Crystal, System, Functional, Remark, Total energy minus that of the polar form [meV per 10-atom cell]
a CuInP2S6-type monolayer of AgBiP2Se6, "in a form with no polar shift, on its own relaxed lattice", r2SCAN, not checked against measurements; it has no polar well, 0.01
CuSbP2S6 monolayer isostructural with monolayer CuInP2S6, "in a form with no polar shift, on the polar form's lattice", PBEsol, not checked against measurements, 194.40
AgAlP2Se6 monolayer isostructural with monolayer CuInP2S6, "in a form with no polar shift, on its own relaxed lattice", LDA, not checked against measurements; it has no polar well, 0.0
AgSbP2S6 monolayer isostructural with monolayer CuInP2S6, "in a form with no polar shift, on the polar form's lattice", r2SCAN, not checked against measurements; it has no polar well, -0.02
AgScP2S6 monolayer isostructural with monolayer CuInP2S6, "in a form with no polar shift, on the polar form's lattice", r²SCAN+rVV10, not checked against measurements; it has no polar well, -0.01
CuInP2Se6 monolayer isostructural with monolayer CuInP2S6, "at -1% biaxial strain, in a form with no polar shift, on the polar form's lattice", PBEsol, not checked against measurements, 36.06
AgBiP2S6 monolayer isostructural with monolayer CuInP2S6, "in a form with no polar shift, on its own relaxed lattice", LDA, not checked against measurements, 24.7